compound & space group & theory & result \\
\hline
magnesium orthovanadate (Mg₃V₂O₈) & R-3m & DFT-r2SCAN & mean phonon frequency (Mg) 309 cm-1; mean phonon frequency (V) 417 cm-1; mean phonon frequency (O) 463 cm-1 \\
olivine-type Mg₂SiSe₄ & - & DFT-r2SCAN & mean phonon frequency (Mg) 206 cm-1; mean phonon frequency (Si) 367 cm-1; mean phonon frequency (Se) 144 cm-1 \\
Ba₂Ni₃F₁₀ & C2/m & r2SCAN+U & mean phonon frequency (Ba) 99 cm-1; mean phonon frequency (Ni) 239 cm-1; mean phonon frequency (F) 279 cm-1 \\
BaMnO₂Se & Cmcm & DFT-r2SCAN & mean phonon frequency (Ba) 93 cm-1; mean phonon frequency (Mn) 298 cm-1; mean phonon frequency (O) 415 cm-1; mean phonon frequency (Se) 127 cm-1 \\